Calculated properties

- LiSrAs (Pnma), electrons: HSE06+SOC max. power factor/τ (T = 300 K) 9.8 ×10¹⁰ W/(m K² s), max. power factor/τ (T = 600 K) 31 ×10¹⁰ W/(m K² s), max. power factor/τ (T = 900 K) 55 ×10¹⁰ W/(m K² s)
- MgEuH$_4$ (Cmc2$_1$): DFT-r2SCAN spontaneous electric polarisation (P$_s$) 22.0 μC cm⁻², upper-bound estimate of the polarization reversal barrier E$_b$ 36.4 meV per atom, upper bound on the theoretical polarization switching field 35.1 MV/cm, energy of the nonpolar reference structure relative to the polar phase 36.4 meV per atom
- Al$_5$CuSe$_8$ (F$\bar{4}$3m), evaluated at temperature T = 300 K: DFT-r2SCAN phonon frequency below which 50% of the heat is carried for a grain size of 100 nm 59 1/cm, phonon frequency below which 90% of the heat is carried for a grain size of 100 nm 151 1/cm
- silver thioarsenate (Pmn2$_1$): DFT-r2SCAN longitudinal e$_{max}$ 0.65 C/m2, piezoelectric voltage constant g$_{33}$ maximized over crystal orientation 208 mV m/N, square of the maximum thickness-mode electromechanical coupling factor 6.8 %, maximum effective transverse piezoelectric coefficient e$_{31}$,f 0.76 C/m2, largest energy harvesting figure of merit e$_{31}$,f²/ε 5.8 GPa
- Ag3PO4 (C2/c): DFT-r2SCAN vibrational contribution to the free energy at 50 K 63 meV per atom, vibrational contribution to the free energy at 100 K 59 meV per atom, vibrational contribution to the free energy at 200 K 42 meV per atom, vibrational contribution to the free energy at 298 K 16 meV per atom, vibrational contribution to the free energy at 600 K -97 meV per atom, vibrational contribution to the free energy at 1000 K -303 meV per atom
- C12H16MgO8 (P21/c): r²SCAN+rVV10 isochoric specific heat capacity (298 K) 1.15 J/g·K
- ZnCd$_2$MgSe$_4$ (I$\bar{4}$): r²SCAN+SOC intrinsic Seebeck coefficient at 900 K with DOS scattering -922 μV K⁻¹
- PdMgLa (P$\bar{6}$2m): DFT-r2SCAN unscreened plasma frequency 3.1 eV, v$_F$,rms 0.34 ×10⁶ m/s, N_↑(E$_F$) + N_↓(E$_F$) 0.75 per eV per atom, electron-phonon interaction constant λ$_{el}$-ph 0.57, electron–phonon transport coupling constant λ$_{tr}$ 0.56, median phonon energy weighted by α_tr²F(ω)/ω 9.5 meV